Relaxed structures from a DFT study of these cases:
- atomic Si on the N-terminated ε-TaN(10-11) surface; 1.2 Si atoms/nm²
- subsurface interstitial Si under the N-terminated ε-TaN(10-11) surface; 1.2 Si atoms/nm²
- inward diffusion of Si at the N-terminated ε-TaN(10-11) surface; 1.2 Si atoms/nm²
- outward diffusion of Si at the N-terminated ε-TaN(10-11) surface; 1.2 Si atoms/nm²
- the transition state for diffusion of Si into the N-terminated ε-TaN(10-11) surface; 1.2 Si atoms/nm²

They can include metastable forms, forms that only their symmetry keeps from distorting, and reference structures, such as a clean host or a free molecule. Many lattices were held, and may come from another functional. Learned potentials proposed many of the starting structures, and made any amorphous part.

A slab (45 N, 1 Si and 45 Ta atoms), relaxed in rev-vdW-DF2 with the first 33 atoms held:
91
Lattice="9.488 0 0 -3.4012 8.8574 0 0 0 25.2" pbc="T T F"
N 0.359 2.33 5.5
N 5.551 5.282 5.5
N 1.255 8.235 5.5
Ta 6.535 0.306 6.053
Ta 2.239 3.258 6.053
Ta -2.057 6.211 6.053
Ta 0.359 0.523 6.462
N 7.238 2.316 6.462
Ta 5.551 3.475 6.462
N 2.942 5.268 6.462
Ta 1.254 6.428 6.462
N -1.355 8.221 6.462
Ta 3.671 0.74 6.87
Ta -0.625 3.692 6.87
Ta 4.566 6.645 6.87
N 3.864 2.828 7.423
N -0.433 5.78 7.423
N 4.759 8.732 7.423
N 5.551 0.68 7.949
N 1.254 3.633 7.949
N 6.446 6.585 7.949
Ta 7.431 1.608 8.502
Ta 3.134 4.561 8.502
Ta -1.162 7.513 8.502
N 2.942 0.666 8.91
Ta 1.254 1.825 8.91
N -1.355 3.619 8.91
Ta 6.446 4.778 8.91
N 3.837 6.571 8.91
Ta 2.15 7.73 8.91
Ta 4.566 2.043 9.318
Ta 0.27 4.995 9.318
Ta 5.462 7.948 9.318
N -0.429 1.178 9.879
N 4.762 4.132 9.877
N 0.467 7.084 9.877
N 6.446 1.981 10.405
N 2.15 4.935 10.405
N -2.148 7.883 10.407
Ta 8.33 2.915 10.949
Ta -0.269 8.818 10.948
Ta 4.031 5.87 10.954
Ta 6.453 0.177 11.363
N 3.834 1.971 11.362
Ta 2.152 3.13 11.358
N -0.456 4.927 11.365
Ta -2.144 6.079 11.364
N 4.735 7.875 11.374
Ta 0.27 0.394 11.779
Ta 5.464 3.347 11.771
Ta 1.171 6.305 11.775
N 0.468 2.486 12.321
N 5.657 5.439 12.325
N 1.363 8.395 12.318
N 7.35 3.29 12.846
N 2.149 0.325 12.851
N 3.051 6.25 12.853
Ta 4.025 1.258 13.402
Ta -0.258 4.221 13.415
Ta 4.93 7.171 13.437
N 9.035 0.31 13.827
Ta 7.359 1.485 13.813
N 4.731 3.273 13.806
Ta 3.056 4.438 13.803
N 0.446 6.227 13.81
Ta -1.251 7.374 13.818
Ta 1.16 1.695 14.226
Ta 6.367 4.642 14.22
Ta 2.06 7.617 14.234
N 5.655 0.853 14.757
N 1.37 3.791 14.754
N 6.548 6.726 14.782
N 3.019 1.589 15.273
N -1.236 4.559 15.277
N 3.931 7.525 15.323
Ta 4.858 2.613 15.849
Ta 0.665 5.597 15.881
Ta 5.853 8.53 15.919
Ta 8.231 2.733 16.227
N 5.609 4.586 16.247
Ta -0.404 8.613 16.244
N 0.463 1.668 16.291
Ta 3.864 5.682 16.253
N 1.349 7.593 16.295
Ta 6.361 0.182 16.559
Ta 2.074 3.088 16.556
Ta -2.158 5.985 16.611
N 2.219 5.001 17.121
N -2.046 7.918 17.128
N 6.495 2.156 17.195
Si 6.185 3.846 17.955

A slab (45 N, 1 Si and 45 Ta atoms), relaxed in rev-vdW-DF2 with the first 33 atoms held:
91
Lattice="9.488 0 0 -3.4012 8.8574 0 0 0 25.2" pbc="T T F"
N 0.359 2.33 5.5
N 5.551 5.282 5.5
N 1.255 8.235 5.5
Ta 6.535 0.306 6.053
Ta 2.239 3.258 6.053
Ta -2.057 6.211 6.053
Ta 0.359 0.523 6.462
N 7.238 2.316 6.462
Ta 5.551 3.475 6.462
N 2.942 5.268 6.462
Ta 1.254 6.428 6.462
N -1.355 8.221 6.462
Ta 3.671 0.74 6.87
Ta -0.625 3.692 6.87
Ta 4.566 6.645 6.87
N 3.864 2.828 7.423
N -0.433 5.78 7.423
N 4.759 8.732 7.423
N 5.551 0.68 7.949
N 1.254 3.633 7.949
N 6.446 6.585 7.949
Ta 7.431 1.608 8.502
Ta 3.134 4.561 8.502
Ta -1.162 7.513 8.502
N 2.942 0.666 8.91
Ta 1.254 1.825 8.91
N -1.355 3.619 8.91
Ta 6.446 4.778 8.91
N 3.837 6.571 8.91
Ta 2.15 7.73 8.91
Ta 4.566 2.043 9.318
Ta 0.27 4.995 9.318
Ta 5.462 7.948 9.318
N -0.429 1.177 9.877
N 4.763 4.134 9.876
N 0.466 7.083 9.878
N 6.446 1.981 10.403
N 2.15 4.933 10.408
N -2.147 7.886 10.405
Ta 8.329 2.915 10.949
Ta -0.266 8.821 10.949
Ta 4.03 5.869 10.955
Ta 6.448 0.175 11.357
N 3.839 1.974 11.36
Ta 2.151 3.126 11.362
N -0.455 4.924 11.369
Ta -2.139 6.084 11.366
N 4.731 7.876 11.371
Ta 0.271 0.392 11.778
Ta 5.468 3.353 11.769
Ta 1.168 6.302 11.779
N 0.466 2.484 12.32
N 5.658 5.447 12.322
N 1.361 8.392 12.318
N 2.153 0.33 12.849
N 7.348 3.286 12.845
N 3.048 6.237 12.856
Ta 4.03 1.269 13.404
Ta -0.26 4.217 13.422
Ta 4.919 7.175 13.434
N 9.033 0.318 13.814
Ta 7.351 1.476 13.803
N 4.738 3.272 13.798
Ta 3.05 4.431 13.823
N 0.443 6.222 13.824
Ta -1.247 7.375 13.805
Ta 1.161 1.706 14.227
Ta 6.36 4.653 14.22
Ta 2.06 7.604 14.226
N 5.659 0.838 14.767
N 1.358 3.775 14.781
N 6.553 6.748 14.763
N 3.038 1.6 15.241
N -1.249 4.55 15.294
N 3.92 7.529 15.334
Ta 4.979 2.635 15.868
Ta 0.671 5.556 15.892
Ta 5.864 8.531 15.903
Ta 8.204 2.694 16.208
Ta 3.885 5.665 16.228
N 0.444 1.652 16.274
N 5.627 4.627 16.264
N 1.317 7.544 16.251
Ta -0.387 8.669 16.315
Ta 6.266 0.126 16.625
Ta 2.158 2.969 16.641
Ta -2.219 6.039 16.569
N 6.565 2.06 17.087
N 2.263 4.936 17.111
N -2.075 7.92 17.134
Si 3.872 1.486 18.11

A slab (45 N, 1 Si and 45 Ta atoms), relaxed in rev-vdW-DF2 with the first 33 atoms held:
91
Lattice="9.488 0 0 -3.4012 8.8574 0 0 0 25.2" pbc="T T F"
N 0.359 2.33 5.5
N 5.551 5.282 5.5
N 1.255 8.235 5.5
Ta 6.535 0.306 6.053
Ta 2.239 3.258 6.053
Ta -2.057 6.211 6.053
Ta 0.359 0.523 6.462
N 7.238 2.316 6.462
Ta 5.551 3.475 6.462
N 2.942 5.268 6.462
Ta 1.254 6.428 6.462
N -1.355 8.221 6.462
Ta 3.671 0.74 6.87
Ta -0.625 3.692 6.87
Ta 4.566 6.645 6.87
N 3.864 2.828 7.423
N -0.433 5.78 7.423
N 4.759 8.732 7.423
N 5.551 0.68 7.949
N 1.254 3.633 7.949
N 6.446 6.585 7.949
Ta 7.431 1.608 8.502
Ta 3.134 4.561 8.502
Ta -1.162 7.513 8.502
N 2.942 0.666 8.91
Ta 1.254 1.825 8.91
N -1.355 3.619 8.91
Ta 6.446 4.778 8.91
N 3.837 6.571 8.91
Ta 2.15 7.73 8.91
Ta 4.566 2.043 9.318
Ta 0.27 4.995 9.318
Ta 5.462 7.948 9.318
N -0.425 1.178 9.884
N 4.761 4.133 9.873
N 0.465 7.085 9.877
N 6.448 1.979 10.403
N 2.15 4.933 10.401
N -2.149 7.887 10.412
Ta 4.032 5.874 10.945
Ta 8.332 2.913 10.951
Ta -0.27 8.82 10.954
Ta 6.448 0.175 11.363
N 3.835 1.971 11.362
Ta 2.151 3.127 11.358
N -0.454 4.919 11.368
Ta -2.14 6.079 11.358
N 4.734 7.881 11.371
Ta 0.27 0.398 11.801
Ta 5.467 3.352 11.761
Ta 1.169 6.298 11.771
N 0.473 2.478 12.339
N 5.655 5.451 12.309
N 1.36 8.388 12.325
N 7.343 3.291 12.841
N 3.053 6.251 12.841
N 2.151 0.335 12.866
Ta 4.028 1.261 13.409
Ta -0.243 4.202 13.413
Ta 4.923 7.179 13.429
Ta 7.331 1.476 13.795
N 4.739 3.265 13.778
Ta 3.068 4.442 13.773
N 0.454 6.196 13.811
Ta -1.228 7.377 13.813
N 9.016 0.326 13.855
Ta 6.347 4.674 14.2
Ta 2.051 7.577 14.235
Ta 1.145 1.687 14.278
N 5.649 0.818 14.752
N 1.408 3.75 14.778
N 6.545 6.766 14.758
N -1.289 4.586 15.241
N 3.055 1.596 15.3
N 3.924 7.471 15.327
Ta 5.029 2.632 15.861
Ta 0.59 5.535 15.912
Ta 5.791 8.56 15.94
Ta 8.098 2.776 16.232
Si 2.628 3.206 16.231
Ta 3.833 5.617 16.249
Ta -0.421 8.582 16.218
N 5.626 4.641 16.271
N 1.313 7.53 16.286
N 0.333 1.711 16.421
Ta 6.352 0.112 16.568
Ta -2.233 6.045 16.553
N -2.08 7.943 17.13
N 6.488 2.007 17.161
N 2.112 4.858 17.204
Ta 0.831 3.258 17.76

A slab (45 N, 1 Si and 45 Ta atoms), relaxed in rev-vdW-DF2 with the first 33 atoms held:
91
Lattice="9.488 0 0 -3.4012 8.8574 0 0 0 25.2" pbc="T T F"
N 0.359 2.33 5.5
N 5.551 5.282 5.5
N 1.255 8.235 5.5
Ta 6.535 0.306 6.053
Ta 2.239 3.258 6.053
Ta -2.057 6.211 6.053
Ta 0.359 0.523 6.462
N 7.238 2.316 6.462
Ta 5.551 3.475 6.462
N 2.942 5.268 6.462
Ta 1.254 6.428 6.462
N -1.355 8.221 6.462
Ta 3.671 0.74 6.87
Ta -0.625 3.692 6.87
Ta 4.566 6.645 6.87
N 3.864 2.828 7.423
N -0.433 5.78 7.423
N 4.759 8.732 7.423
N 5.551 0.68 7.949
N 1.254 3.633 7.949
N 6.446 6.585 7.949
Ta 7.431 1.608 8.502
Ta 3.134 4.561 8.502
Ta -1.162 7.513 8.502
N 2.942 0.666 8.91
Ta 1.254 1.825 8.91
N -1.355 3.619 8.91
Ta 6.446 4.778 8.91
N 3.837 6.571 8.91
Ta 2.15 7.73 8.91
Ta 4.566 2.043 9.318
Ta 0.27 4.995 9.318
Ta 5.462 7.948 9.318
N -0.432 1.18 9.876
N 4.764 4.136 9.875
N 0.47 7.079 9.884
N 6.446 1.979 10.404
N 2.15 4.928 10.413
N -2.146 7.891 10.404
Ta 8.32 2.925 10.948
Ta -0.264 8.818 10.943
Ta 4.029 5.863 10.96
N 3.84 1.978 11.33
Ta 6.45 0.168 11.359
Ta 2.15 3.123 11.361
N -0.46 4.935 11.377
Ta -2.138 6.099 11.388
N 4.731 7.869 11.374
Ta 0.265 0.397 11.769
Ta 5.469 3.354 11.769
Ta 1.172 6.286 11.796
N 0.445 2.505 12.289
N 5.662 5.435 12.334
N 1.382 8.352 12.322
N 2.146 0.36 12.801
N 7.347 3.292 12.849
N 3.051 6.194 12.884
Ta 4.128 1.242 13.36
Ta -0.27 4.237 13.432
Ta 4.931 7.15 13.434
N 9.004 0.286 13.816
Ta 7.352 1.479 13.82
N 4.769 3.225 13.835
Ta 3.048 4.36 13.844
Ta -1.239 7.437 13.811
N 0.429 6.245 13.862
Ta 1.042 1.713 14.216
Ta 6.36 4.641 14.236
Ta 2.087 7.565 14.262
N 5.691 0.794 14.8
N 1.31 3.763 14.796
N 6.577 6.755 14.795
N -1.255 4.568 15.335
N 3.958 7.451 15.299
Si 2.931 0.683 15.466
Ta 4.981 2.541 15.9
Ta 0.666 5.569 15.949
Ta 5.815 8.506 15.947
Ta 8.15 2.7 16.247
Ta 3.866 5.604 16.228
N 0.36 1.646 16.281
N 5.624 4.56 16.295
N 1.462 7.527 16.449
Ta 6.466 0.067 16.596
Ta 2.046 2.95 16.598
Ta -2.277 5.979 16.586
N 3.426 1.409 17.12
N 2.254 4.882 17.139
N 6.55 1.96 17.18
N -2.218 7.861 17.334
Ta -0.265 8.097 17.386

A slab (45 N, 1 Si and 45 Ta atoms), relaxed in rev-vdW-DF2 with the first 33 atoms held:
91
Lattice="9.488 0 0 -3.4012 8.8574 0 0 0 25.2" pbc="T T F"
N 0.359 2.33 5.5
N 5.551 5.282 5.5
N 1.255 8.235 5.5
Ta 6.535 0.306 6.053
Ta 2.239 3.258 6.053
Ta -2.057 6.211 6.053
Ta 0.359 0.523 6.462
N 7.238 2.316 6.462
Ta 5.551 3.475 6.462
N 2.942 5.268 6.462
Ta 1.254 6.428 6.462
N -1.355 8.221 6.462
Ta 3.671 0.74 6.87
Ta -0.625 3.692 6.87
Ta 4.566 6.645 6.87
N 3.864 2.828 7.423
N -0.433 5.78 7.423
N 4.759 8.732 7.423
N 5.551 0.68 7.949
N 1.254 3.633 7.949
N 6.446 6.585 7.949
Ta 7.431 1.608 8.502
Ta 3.134 4.561 8.502
Ta -1.162 7.513 8.502
N 2.942 0.666 8.91
Ta 1.254 1.825 8.91
N -1.355 3.619 8.91
Ta 6.446 4.778 8.91
N 3.837 6.571 8.91
Ta 2.15 7.73 8.91
Ta 4.566 2.043 9.318
Ta 0.27 4.995 9.318
Ta 5.462 7.948 9.318
N -0.443 1.189 9.868
N 4.766 4.128 9.887
N 0.476 7.073 9.895
N 6.45 1.97 10.418
N 2.143 4.923 10.428
N -2.159 7.913 10.351
Ta -0.228 8.854 10.897
Ta 8.321 2.927 10.976
Ta 4.025 5.855 10.97
Ta -2.181 6.037 11.275
Ta 6.447 0.161 11.386
N 3.866 1.978 11.37
Ta 2.156 3.116 11.383
N -0.465 4.921 11.412
N 4.73 7.86 11.386
Ta 0.229 0.436 11.744
Ta 5.479 3.336 11.8
Ta 1.172 6.281 11.818
N 0.461 2.489 12.352
N 5.67 5.414 12.357
N 1.356 8.36 12.362
N 2.158 0.467 12.728
N 7.356 3.271 12.905
N 3.056 6.204 12.885
Si -1.462 7.627 12.924
Ta 4.071 1.247 13.43
Ta -0.229 4.164 13.498
Ta 4.918 7.133 13.46
N 9.076 0.265 13.839
Ta 7.386 1.44 13.841
N 4.74 3.217 13.839
Ta 3.06 4.38 13.85
N 0.546 6.09 13.939
Ta 1.187 1.655 14.269
Ta 6.316 4.578 14.318
Ta 2.071 7.545 14.302
N 5.701 0.775 14.781
N 1.417 3.675 14.843
N 6.364 6.577 14.972
Ta -1.096 6.794 15.042
N 3.089 1.475 15.319
N 3.936 7.469 15.308
N -1.237 4.611 15.502
Ta 4.991 2.506 15.916
Ta 5.865 8.45 15.935
Ta 0.933 5.351 16.05
N 0.496 1.538 16.34
Ta 8.287 2.676 16.274
N 5.519 4.434 16.349
Ta 3.934 5.631 16.315
N 1.482 7.508 16.463
Ta 6.456 0.094 16.604
Ta -0.202 8.69 16.577
Ta 2.171 2.913 16.652
Ta 6.95 5.812 16.95
N -1.953 7.745 17.086
N 6.641 1.996 17.156
N 2.443 4.816 17.316

A slab (45 N, 1 Si and 45 Ta atoms), relaxed in rev-vdW-DF2 with the first 33 atoms held:
91
Lattice="9.488 0 0 -3.4012 8.8574 0 0 0 25.2" pbc="T T F"
N 0.359 2.33 5.5
N 5.551 5.282 5.5
N 1.255 8.235 5.5
Ta 6.535 0.306 6.053
Ta 2.239 3.258 6.053
Ta -2.057 6.211 6.053
Ta 0.359 0.523 6.462
N 7.238 2.316 6.462
Ta 5.551 3.475 6.462
N 2.942 5.268 6.462
Ta 1.254 6.428 6.462
N -1.355 8.221 6.462
Ta 3.671 0.74 6.87
Ta -0.625 3.692 6.87
Ta 4.566 6.645 6.87
N 3.864 2.828 7.423
N -0.433 5.78 7.423
N 4.759 8.732 7.423
N 5.551 0.68 7.949
N 1.254 3.633 7.949
N 6.446 6.585 7.949
Ta 7.431 1.608 8.502
Ta 3.134 4.561 8.502
Ta -1.162 7.513 8.502
N 2.942 0.666 8.91
Ta 1.254 1.825 8.91
N -1.355 3.619 8.91
Ta 6.446 4.778 8.91
N 3.837 6.571 8.91
Ta 2.15 7.73 8.91
Ta 4.566 2.043 9.318
Ta 0.27 4.995 9.318
Ta 5.462 7.948 9.318
N -0.43 1.174 9.892
N 4.76 4.132 9.878
N 0.469 7.083 9.883
N 6.453 2.035 10.379
N 2.144 4.916 10.415
N -2.146 7.87 10.413
Ta -0.272 8.823 10.94
Ta 8.339 2.927 10.961
Ta 4.017 5.845 10.967
Ta 6.516 0.217 11.225
N 3.82 1.982 11.371
Ta 2.126 3.114 11.379
N -0.459 4.924 11.391
Ta -2.155 6.068 11.375
N 4.744 7.847 11.373
Ta 0.271 0.357 11.796
Ta 5.445 3.35 11.783
Ta 1.169 6.289 11.788
N 1.385 8.44 12.213
N 5.643 5.433 12.344
N 0.444 2.449 12.36
N 7.341 3.317 12.85
N 2.153 0.271 12.872
N 3.028 6.153 12.888
Ta 3.954 1.298 13.429
Ta -0.27 4.193 13.473
Ta 4.871 7.108 13.476
Si 2.492 8.394 13.58
N 0.393 6.166 13.733
N 9.029 0.24 13.838
Ta 7.447 1.539 13.809
N 4.702 3.261 13.822
Ta 2.998 4.363 13.885
Ta -1.248 7.333 13.898
Ta 1.144 1.61 14.261
Ta 6.317 4.625 14.253
N 5.721 0.926 14.765
N 6.514 6.682 14.803
N 1.304 3.669 14.883
Ta 1.702 6.898 15.14
N 3.046 1.506 15.315
N -1.315 4.495 15.337
N 3.852 7.334 15.527
Ta 4.964 2.631 15.902
Ta 5.77 8.426 15.942
N 0.452 1.491 16.323
Ta 8.255 2.649 16.279
N 5.586 4.569 16.332
Ta 0.422 5.103 16.42
Ta 3.75 5.42 16.449
Ta -0.538 8.561 16.376
Ta 6.391 0.197 16.66
Ta 2.085 2.841 16.658
Ta 7.162 5.938 16.655
N 1.309 7.92 16.874
N 6.551 2.066 17.17
N -2.205 7.834 17.226
N 2.158 4.67 17.448

A slab (45 N, 1 Si and 45 Ta atoms), relaxed in rev-vdW-DF2 with the first 33 atoms held:
91
Lattice="9.488 0 0 -3.4012 8.8574 0 0 0 25.2" pbc="T T F"
N 0.359 2.33 5.5
N 5.551 5.282 5.5
N 1.255 8.235 5.5
Ta 6.535 0.306 6.053
Ta 2.239 3.258 6.053
Ta -2.057 6.211 6.053
Ta 0.359 0.523 6.462
N 7.238 2.316 6.462
Ta 5.551 3.475 6.462
N 2.942 5.268 6.462
Ta 1.254 6.428 6.462
N -1.355 8.221 6.462
Ta 3.671 0.74 6.87
Ta -0.625 3.692 6.87
Ta 4.566 6.645 6.87
N 3.864 2.828 7.423
N -0.433 5.78 7.423
N 4.759 8.732 7.423
N 5.551 0.68 7.949
N 1.254 3.633 7.949
N 6.446 6.585 7.949
Ta 7.431 1.608 8.502
Ta 3.134 4.561 8.502
Ta -1.162 7.513 8.502
N 2.942 0.666 8.91
Ta 1.254 1.825 8.91
N -1.355 3.619 8.91
Ta 6.446 4.778 8.91
N 3.837 6.571 8.91
Ta 2.15 7.73 8.91
Ta 4.566 2.043 9.318
Ta 0.27 4.995 9.318
Ta 5.462 7.948 9.318
N -0.427 1.183 9.889
N 4.747 4.148 9.852
N 0.459 7.081 9.885
N 6.432 1.985 10.414
N 2.144 4.951 10.415
N -2.137 7.889 10.412
Ta 8.323 2.922 10.964
Ta 4.035 5.887 10.966
Ta -0.256 8.828 10.957
Ta 6.475 0.023 11.171
N 3.793 2.018 11.361
Ta 2.119 3.155 11.378
N -0.454 4.911 11.408
Ta -2.124 6.089 11.386
N 4.795 7.857 11.382
Ta 0.307 0.404 11.792
Ta 5.367 3.485 11.763
Ta 1.167 6.314 11.8
N 1.37 8.427 12.316
N 0.459 2.484 12.365
N 5.683 5.485 12.371
N 2.172 0.343 12.856
Si 6.312 1.533 12.916
N 3.068 6.296 12.865
N 7.286 3.188 12.976
Ta 3.918 1.362 13.46
Ta -0.257 4.2 13.492
Ta 4.985 7.19 13.471
N 0.478 6.243 13.846
N 9.245 0.259 13.923
N 4.724 3.372 13.88
Ta 3.058 4.506 13.855
Ta -1.199 7.406 13.853
Ta 2.089 7.669 14.236
Ta 1.282 1.731 14.308
Ta 6.378 4.7 14.297
Ta 7.896 1.581 14.451
N 5.751 1.013 14.691
N 1.395 3.834 14.822
N 6.629 6.764 14.838
N 3.991 7.583 15.32
N 3.121 1.674 15.398
N -1.204 4.576 15.407
Ta 0.723 5.656 15.933
Ta 5.012 2.721 15.978
Ta 5.996 8.515 16.035
Ta 3.934 5.752 16.273
N 1.407 7.659 16.288
Ta -0.335 8.669 16.29
N 5.662 4.693 16.353
N 0.621 1.687 16.529
Ta 6.46 0.239 16.562
Ta 8.375 2.839 16.602
Ta 2.15 3.155 16.636
Ta -2.136 6.049 16.648
N 6.593 2.113 17.237
N 2.294 5.076 17.176
N -1.923 7.937 17.249

A slab (45 N, 1 Si and 45 Ta atoms), relaxed in rev-vdW-DF2 with the first 33 atoms held:
91
Lattice="9.488 0 0 -3.4012 8.8574 0 0 0 25.2" pbc="T T F"
N 0.359 2.33 5.5
N 5.551 5.282 5.5
N 1.255 8.235 5.5
Ta 6.535 0.306 6.053
Ta 2.239 3.258 6.053
Ta -2.057 6.211 6.053
Ta 0.359 0.523 6.462
N 7.238 2.316 6.462
Ta 5.551 3.475 6.462
N 2.942 5.268 6.462
Ta 1.254 6.428 6.462
N -1.355 8.221 6.462
Ta 3.671 0.74 6.87
Ta -0.625 3.692 6.87
Ta 4.566 6.645 6.87
N 3.864 2.828 7.423
N -0.433 5.78 7.423
N 4.759 8.732 7.423
N 5.551 0.68 7.949
N 1.254 3.633 7.949
N 6.446 6.585 7.949
Ta 7.431 1.608 8.502
Ta 3.134 4.561 8.502
Ta -1.162 7.513 8.502
N 2.942 0.666 8.91
Ta 1.254 1.825 8.91
N -1.355 3.619 8.91
Ta 6.446 4.778 8.91
N 3.837 6.571 8.91
Ta 2.15 7.73 8.91
Ta 4.566 2.043 9.318
Ta 0.27 4.995 9.318
Ta 5.462 7.948 9.318
N -0.431 1.181 9.884
N 4.756 4.137 9.875
N 0.465 7.081 9.882
N 6.453 1.991 10.386
N 2.14 4.912 10.422
N -2.162 7.888 10.416
Ta 8.309 2.932 10.944
Ta 4.013 5.86 10.967
Ta -0.31 8.8 10.963
Ta 6.518 0.146 11.296
N 3.86 1.957 11.354
Ta 2.143 3.109 11.385
N -0.475 4.947 11.365
Ta -2.16 6.096 11.385
N 4.755 7.844 11.377
Ta 0.253 0.394 11.806
Ta 5.482 3.41 11.768
Ta 1.167 6.294 11.79
N 0.414 2.526 12.275
N 1.394 8.362 12.257
N 5.639 5.452 12.352
Si 4.706 1.227 12.803
N 2.099 0.354 12.935
N 7.331 3.304 12.864
N 3.031 6.205 12.901
Ta -0.31 4.281 13.417
Ta 4.892 7.156 13.454
N 8.922 0.294 13.83
N 0.422 6.242 13.847
Ta 7.269 1.487 13.862
N 4.745 3.229 13.867
Ta 3.02 4.356 13.868
Ta -1.269 7.395 13.891
Ta 0.871 1.802 14.217
Ta 6.334 4.668 14.259
Ta 2.039 7.583 14.322
Ta 3.312 1.063 14.68
N 1.242 3.814 14.795
N 6.518 6.758 14.815
N 5.585 0.817 14.917
N -1.282 4.579 15.337
N 3.932 7.468 15.332
Ta 0.637 5.551 15.947
Ta 5.811 8.552 15.943
Ta 5.099 2.688 16.015
N 0.352 1.681 16.304
Ta 8.144 2.736 16.277
Ta 3.788 5.609 16.27
N 5.628 4.667 16.354
Ta 2.07 2.908 16.522
N 1.486 7.465 16.497
Ta 6.472 0.075 16.649
Ta -2.263 6.026 16.607
Ta -0.339 8.298 16.78
N 3.524 1.456 16.855
N 2.202 4.836 17.145
N 6.585 1.981 17.266
N -2.238 7.883 17.302

A slab (45 N, 1 Si and 45 Ta atoms), relaxed in rev-vdW-DF2 with the first 33 atoms held:
91
Lattice="9.488 0 0 -3.4012 8.8574 0 0 0 25.2" pbc="T T F"
N 0.359 2.33 5.5
N 5.551 5.282 5.5
N 1.255 8.235 5.5
Ta 6.535 0.306 6.053
Ta 2.239 3.258 6.053
Ta -2.057 6.211 6.053
Ta 0.359 0.523 6.462
N 7.238 2.316 6.462
Ta 5.551 3.475 6.462
N 2.942 5.268 6.462
Ta 1.254 6.428 6.462
N -1.355 8.221 6.462
Ta 3.671 0.74 6.87
Ta -0.625 3.692 6.87
Ta 4.566 6.645 6.87
N 3.864 2.828 7.423
N -0.433 5.78 7.423
N 4.759 8.732 7.423
N 5.551 0.68 7.949
N 1.254 3.633 7.949
N 6.446 6.585 7.949
Ta 7.431 1.608 8.502
Ta 3.134 4.561 8.502
Ta -1.162 7.513 8.502
N 2.942 0.666 8.91
Ta 1.254 1.825 8.91
N -1.355 3.619 8.91
Ta 6.446 4.778 8.91
N 3.837 6.571 8.91
Ta 2.15 7.73 8.91
Ta 4.566 2.043 9.318
Ta 0.27 4.995 9.318
Ta 5.462 7.948 9.318
N -0.429 1.176 9.879
N 4.764 4.132 9.88
N 0.465 7.084 9.875
N 6.447 1.979 10.408
N 2.152 4.935 10.405
N -2.149 7.887 10.403
Ta 8.329 2.913 10.947
Ta -0.269 8.823 10.944
Ta 4.035 5.868 10.959
Ta 6.453 0.175 11.365
N 3.833 1.976 11.361
Ta 2.149 3.133 11.364
N -0.457 4.926 11.358
Ta -2.143 6.083 11.359
N 4.735 7.872 11.381
Ta 0.267 0.388 11.783
Ta 5.465 3.351 11.782
Ta 1.171 6.303 11.77
N 0.466 2.476 12.324
N 5.666 5.441 12.33
N 1.359 8.397 12.32
N 2.149 0.34 12.841
N 7.356 3.276 12.844
N 3.048 6.247 12.86
Ta 4.024 1.276 13.394
Ta -0.259 4.204 13.41
Ta 4.935 7.162 13.445
N 9.041 0.29 13.849
Ta 7.365 1.474 13.814
N 4.715 3.286 13.799
Ta 3.028 4.439 13.813
N 0.435 6.218 13.786
Ta -1.236 7.393 13.797
Ta 1.14 1.667 14.238
Ta 6.395 4.656 14.219
Ta 2.046 7.615 14.229
N 5.649 0.857 14.742
N 1.344 3.777 14.772
N 6.577 6.721 14.817
N 3.002 1.622 15.263
N -1.221 4.499 15.269
N 3.882 7.561 15.311
Ta 4.835 2.577 15.858
Ta 0.612 5.587 15.858
N 5.43 4.523 16.038
Ta 5.75 8.495 15.979
Ta 8.21 2.715 16.235
Ta -0.357 8.64 16.155
N 0.454 1.564 16.346
N 1.327 7.58 16.273
Ta 3.794 5.768 16.366
Si -1.95 6.648 16.509
Ta 6.324 0.214 16.566
Ta 2.03 3.088 16.574
N 2.131 5.009 17.144
N 6.481 2.23 17.153
N 5.738 6.777 17.369
Ta 6.124 4.862 17.739

A slab (45 N, 1 Si and 45 Ta atoms), relaxed in rev-vdW-DF2 with the first 33 atoms held:
91
Lattice="9.488 0 0 -3.4012 8.8574 0 0 0 25.2" pbc="T T F"
N 0.359 2.33 5.5
N 5.551 5.282 5.5
N 1.255 8.235 5.5
Ta 6.535 0.306 6.053
Ta 2.239 3.258 6.053
Ta -2.057 6.211 6.053
Ta 0.359 0.523 6.462
N 7.238 2.316 6.462
Ta 5.551 3.475 6.462
N 2.942 5.268 6.462
Ta 1.254 6.428 6.462
N -1.355 8.221 6.462
Ta 3.671 0.74 6.87
Ta -0.625 3.692 6.87
Ta 4.566 6.645 6.87
N 3.864 2.828 7.423
N -0.433 5.78 7.423
N 4.759 8.732 7.423
N 5.551 0.68 7.949
N 1.254 3.633 7.949
N 6.446 6.585 7.949
Ta 7.431 1.608 8.502
Ta 3.134 4.561 8.502
Ta -1.162 7.513 8.502
N 2.942 0.666 8.91
Ta 1.254 1.825 8.91
N -1.355 3.619 8.91
Ta 6.446 4.778 8.91
N 3.837 6.571 8.91
Ta 2.15 7.73 8.91
Ta 4.566 2.043 9.318
Ta 0.27 4.995 9.318
Ta 5.462 7.948 9.318
N -0.429 1.186 9.875
N 4.774 4.128 9.891
N 0.461 7.081 9.869
N 6.453 1.983 10.419
N 2.155 4.943 10.397
N -2.154 7.881 10.404
Ta -0.274 8.817 10.939
Ta 8.323 2.916 10.979
Ta 4.046 5.863 10.953
Ta 6.437 0.149 11.305
N 3.851 1.98 11.349
Ta 2.167 3.142 11.355
N -0.467 4.928 11.361
Ta -2.154 6.079 11.373
N 4.745 7.875 11.369
Ta 0.264 0.406 11.777
Ta 5.494 3.34 11.813
Ta 1.167 6.3 11.758
N 0.479 2.5 12.293
N 1.335 8.379 12.299
N 5.661 5.438 12.356
N 2.15 0.33 12.815
N 3.047 6.254 12.814
N 7.41 3.254 13.048
Ta 4.014 1.257 13.379
Ta -0.231 4.253 13.411
Ta 4.91 7.189 13.444
Si 6.962 0.873 13.634
N 4.761 3.264 13.825
Ta 3.089 4.466 13.801
N 0.409 6.225 13.807
Ta -1.275 7.397 13.822
N 9.001 0.408 13.896
Ta 1.241 1.735 14.164
Ta 2.003 7.552 14.207
Ta 6.357 4.687 14.279
N 5.514 0.755 14.742
N 1.413 3.846 14.756
N 6.494 6.792 14.825
Ta 8.155 2.303 15.171
N 3.035 1.602 15.269
N -1.249 4.494 15.384
Ta 4.8 2.654 15.869
Ta 0.681 5.609 15.884
Ta 5.898 8.554 15.941
N 0.453 1.716 16.137
Ta -0.357 8.624 16.188
Ta 3.895 5.797 16.312
N 1.387 7.559 16.254
N 5.652 4.664 16.423
Ta 2.111 3.118 16.538
Ta 6.38 0.098 16.611
Ta -2.065 6.12 16.609
N 2.262 5.007 17.13
N 4.392 7.624 17.116
N -1.948 8.015 17.18
Ta 7.046 3.392 17.287
N 5.972 1.79 17.569
